First-principles data

a layer of atomic H on the Mo/Si-terminated tetragonal MoSi2(110) surface (θ_H = 9.3 atoms/nm²) was studied in rev-vdW-DF2 (remark: this method missed its lab check on pure metals; metastable, as a structure with two adatoms bonded lies lower), where its mean adsorption energy per H atom (H taken from gaseous ½ H2, negative if exothermic) equals -0.30 eV. the H/Cu(100) adlayer (θ_H = 15.4 atoms/nm²) was studied in BEEF-vdW on rescaled rev-vdW-DF2 geometries (remark: the same calculation in rev-vdW-DF2 missed its lab check on pure metals), where its mean adsorption energy per H atom (H taken from gaseous ½ H2, negative if exothermic) equals 0.20 eV.